Simulation summary

DFT-r2SCAN gives rhombohedral SrPdNiZn [R3m, #160] a density of states within about 0.4 eV of the Fermi energy of 0.489 states/eV per atom.
SCAN predicts that cubic Ba2NiSbO6 [Fm-3m, #225] has a density of states within about 0.4 eV of the Fermi energy of 0.165 states/eV per atom.
r²SCAN+rVV10 gives zirconium replacing niobium (ZrNb) in tetragonal NbFeNi2 [I4/mmm, #139] (1 in 9) a density of states within about 0.4 eV of the Fermi energy of 0.632 states/eV per atom, a spin polarization near the Fermi level of -40.66 %, a M_tot per cell of 20.31 μB and a maximum site-projected spin moment of 2.547 μB.
DFT-PBEsol predicts that bismuth replacing arsenic (BiAs) in tetragonal BaNbNiAs2 [I-4m2, #119] (1 in 10) has a density of states within about 0.4 eV of the Fermi energy of 0.733 states/eV per atom.
DFT-PBEsol gives tetragonal Hf5Co2Au [I4/mcm, #140] a density of states within about 0.4 eV of the Fermi energy of 1.010 states/eV per atom.
SOGGA11 gives orthorhombic MnFePd2PtNi3 [Pmmm, #47] a density of states within about 0.4 eV of the Fermi energy of 0.853 states/eV per atom, a spin polarization near the Fermi level of -20.54 % and a maximum site-projected spin moment of 3.447 μB.
HISS predicts that a neutral vacant scandium site (VSc) (site 2 of 2) in hexagonal Sc2S [P6_3mc, #186] (24-atom cell) has a density of states within about 0.4 eV of the Fermi energy of 0.648 states/eV per atom.
r²SCAN+SOC predicts that tetragonal BaPd4SnP2 [P4/mmm, #123] has a density of states within about 0.4 eV of the Fermi energy of 0.537 states/eV per atom.
DFT-HSE06 predicts that iridium replacing platinum (IrPt) (site 1 of 3) in tetragonal Fe2Co3Pt5 [P4/mmm, #123] (20% Ir) (remark: doubtful: the cell isn't fully relaxed) has a density of states within about 0.4 eV of the Fermi energy of 0.396 states/eV per atom, a spin polarization near the Fermi level of -50.35 %, a M_tot per cell of 16.34 μB and a maximum site-projected spin moment of 3.555 μB.
DFT (LDA) gives In5GaS8 [I-4] a density of states within about 0.4 eV of the Fermi energy of 0.251 states/eV per atom.
DFT-HSE06 gives a neutral Sn vacancy (next to 2 Ca, 2 Mg and 8 Sn) in CaMgSn6 [P4/mmm] (32-atom cell) a density of states within about 0.4 eV of the Fermi energy of 0.411 states/eV per atom.
DFT-HSE06 predicts that a neutral vacant zinc site (VZn) in tetragonal MgCu2Zn4 [I4/mmm, #139] (28-atom cell) has a density of states within about 0.4 eV of the Fermi energy of 0.241 states/eV per atom.
rVV10 gives a neutral vacant selenium site (VSe) (site 2 of 2) in trigonal Sn4S3Se2Te3 [P3m1, #156] (36-atom cell) a density of states within about 0.4 eV of the Fermi energy of 0.400 states/eV per atom.
vdW-DF2 predicts that orthorhombic Ni5AuSn2 [Ama2, #40] has a density of states within about 0.4 eV of the Fermi energy of 0.653 states/eV per atom.
DFT-PBEsol predicts that lithium replacing cobalt (LiCo) in trigonal Co2AlSi2 [P-3m1, #164] (1 in 12) has a density of states within about 0.4 eV of the Fermi energy of 0.287 states/eV per atom.
r²SCAN+SOC predicts that tetragonal WIr8 [I4/mmm, #139] has a density of states within about 0.4 eV of the Fermi energy of 0.745 states/eV per atom.
DFT-r2SCAN gives arsenic replacing germanium (AsGe) in hexagonal Hf3Ta2Ge3 [P6_3/mcm, #193] (1 in 12) a density of states within about 0.4 eV of the Fermi energy of 0.520 states/eV per atom.
DFT (LDA) predicts that a neutral vacant niobium site (VNb) in tetragonal NbRu2Fe [P4/mmm, #123] (32-atom cell) has a density of states within about 0.4 eV of the Fermi energy of 0.995 states/eV per atom, a spin polarization near the Fermi level of -11.03 %, a M_tot per cell of 30.82 μB and a maximum site-projected spin moment of 2.957 μB.
HISS gives tetragonal TaNbRu4Co2 [P4/mmm, #123] a density of states within about 0.4 eV of the Fermi energy of 0.669 states/eV per atom.
DFT-HSE06 gives silver replacing copper (AgCu) in orthorhombic Ti6RhCu [Fmmm, #69] (1 in 4) a density of states within about 0.4 eV of the Fermi energy of 0.689 states/eV per atom.
rMS-RPBEl predicts that Hf2Cr3Al [R-3m] has a density of states within about 0.4 eV of the Fermi energy of 1.066 states/eV per atom.
DFT-PBEsol predicts that gallium replacing aluminum (GaAl) in full-Heusler Co2FeAl (1 in 8) has a density of states within about 0.4 eV of the Fermi energy of 0.448 states/eV per atom, a spin polarization near the Fermi level of -4.04 %, a M_tot per cell of 39.69 μB and a maximum site-projected spin moment of 2.747 μB.
DFT (LDA) predicts that Pb substituting for Cu (site 2 of 2) in Cu3SbSe4 [I-42m] (8.33% Pb) has a density of states within about 0.4 eV of the Fermi energy of 0.434 states/eV per atom.
DFT (LDA) gives a neutral vacant nickel site (VNi) (site 5 of 7) in monoclinic CoNi7Ge4 [Pm, #6] (24-atom cell) a density of states within about 0.4 eV of the Fermi energy of 0.502 states/eV per atom.
MS0 predicts that orthorhombic Au4Sn3Sb [Pmm2, #25] has a density of states within about 0.4 eV of the Fermi energy of 0.420 states/eV per atom.
HISS gives platinum replacing rhodium (PtRh) in trigonal SrRh2O6 [P-31m, #162] (1 in 6) a density of states within about 0.4 eV of the Fermi energy of 0.085 states/eV per atom, a spin polarization near the Fermi level of -100 %, a M_tot per cell of 11 μB and a maximum site-projected spin moment of 1.025 μB.
PBEsol+SOC predicts that iron replacing rhodium (FeRh) in tetragonal Mg4RhCu3 [P4/mmm, #123] (1 in 4) has a density of states within about 0.4 eV of the Fermi energy of 0.443 states/eV per atom, a M_tot per cell of 2.507 μB, a maximum site-projected spin moment of 2.400 μB and a highest atom-resolved orbital moment mL in absolute value of 0.123 μB.
DFT-PBEsol predicts that cubic Zr6AgGa [Pm-3, #200] has a density of states within about 0.4 eV of the Fermi energy of 0.930 states/eV per atom.
v2-sregTM predicts that tetragonal CaPt4P2 [P4_2/mnm, #136] has a density of states within about 0.4 eV of the Fermi energy of 0.459 states/eV per atom.
optPBE-vdW predicts that tetragonal Ag12Zn3Ga [P4/mmm, #123] has a density of states within about 0.4 eV of the Fermi energy of 0.288 states/eV per atom.
r²SCAN+rVV10 predicts that orthorhombic Co5Ni3 [Cmmm, #65] has a density of states within about 0.4 eV of the Fermi energy of 0.878 states/eV per atom, a spin polarization near the Fermi level of -69.89 % and a maximum site-projected spin moment of 1.984 μB.
DFT-PBEsol predicts that trigonal HfV8MoW2 [P3m1, #156] has a density of states within about 0.4 eV of the Fermi energy of 0.752 states/eV per atom and an energy of mixing ΔE_mix (reference states: HfV8W3 and HfV8Mo3, both in space group P3m1) of 0.386 meV/atom.